{"formula": "FeCu", "sg": "No. 123", "xc": "GGA-PBE", "remark": "doubtful: the cell and its end members may not have kept one structure", "mixing energy relative to Cu and Fe in the Fm-3m structure [meV atom⁻¹]": 61.98}